formula, space group, case, method, remark, result
Na2SrSbF, P4/mmm, -, AK13, -, hole effective mass (harmonic mean over directions) 0.399 m_0
orthorhombic SnSe, Pnma, uniaxial strain ∥ [100]: +0.8%, LDA, -, strain energy 0.299 meV per atom; applied uniaxial stress (σ > 0 for tension) 0.459 GPa
Nb3VSe10, Pm, -, rVV10, without LO-TO splitting, highest phonon wavenumber at q = 0 (without LO–TO splitting) 373 cm⁻¹
La3ScS6, P3m1, -, PBEsol, doubtful, average electron effective mass 0.83 m_0